r2SCAN run on ordered Hf0.75Zr0.25O2 (P-42m), -1% strain applied along the [001] axis finished: ε(0) = 79
PET-OMat-S (machine-learned potential) run on AlGa2In3N6 (P3m1) finished: formation enthalpy = -0.3 eV/atom